We ran LAK on r2SCAN geometries on an O atom (bonded to 2 In and 1 Ga; 2.85 Å from the defect) at an O vacancy holding one H (charge +1; as H on metal; the missing O was bonded to 1 In and 3 Ga; nearest metals Ga at 2.0 Å, Ga at 2.3 Å, Ga at 2.4 Å, In at 2.5 Å and Ga at 3.7 Å) in amorphous InGaZnO4 (remark: such values missed their lab check; a learned potential made the glass) and found that its C_Q (e²qQ/h) of ¹⁷O is 5.10 MHz.